[r2SCAN+rVV10] trigonal Te [P3121], interstitial Al: Bader charge on Al for defect charge state q = -1 = 1.94 e